Calculated properties

m-HfO2, lithium-indium pair (Li_{i}–In_{Hf}), charge -1, spin 1/2, about C1 symmetry, nucleus: Hf with 7 O at 2.07 to 2.24 Å and 1 Li at 2.53 Å, with the most spin by HSE (remark: this charge is never the stable one) => N↑ − N↓ in the atom's Voronoi cell 0.303 electrons, N_s↑ − N_s↓ in the atom's PAW sphere 0.002 electrons, N_p↑ − N_p↓ in the atom's PAW sphere 0.003 electrons, N_d↑ − N_d↓ in the atom's PAW sphere 0.271 electrons
diamond cubic Si (Fd-3m, no. 227), germanium-gold pair (Ge_{Si}–Au_{Si}), charge 0, spin 3/2, about C3v symmetry, nucleus: Ge with 3 Si at 2.38 Å and 1 Au at 2.52 Å, part of the defect, 2.52 Å from the atom with the most spin by HSE (remark: the ground state is unsure) => N↑ − N↓ in the atom's Voronoi cell 0.303 electrons, N_s↑ − N_s↓ in the atom's PAW sphere 0.016 electrons, N_p↑ − N_p↓ in the atom's PAW sphere 0.153 electrons, N_d↑ − N_d↓ in the atom's PAW sphere 0.006 electrons
HfZrO4 (Pc), W on Hf's site next to a vacancy of O, polar orthorhombic phase, Hf and Zr in alternate (001) planes, charge 0, spin 1, on the O site with 2 Hf and 2 Zr at a mean 2.19 Å, about C1 symmetry, nucleus: Zr with 6 O at 2.07 to 2.21 Å, 3.33 Å from the atom with the most spin by HSE => N↑ − N↓ in the atom's Voronoi cell -0.031 electrons, N_s↑ − N_s↓ in the atom's PAW sphere -0.005 electrons, N_p↑ − N_p↓ in the atom's PAW sphere -0.001 electrons, N_d↑ − N_d↓ in the atom's PAW sphere -0.009 electrons
monoclinic ZrO2 (P21/c), La on Zr's site next to Ta on Zr's site, charge +1, spin 1/2, about C1 symmetry, nucleus: Zr with 7 O at 2.01 to 2.71 Å, 2.71 Å from the atom with the most spin by r²SCAN on HSE06 geometries (remark: a lower, rearranged state exists) => N↑ − N↓ in the atom's Voronoi cell -0.011 electrons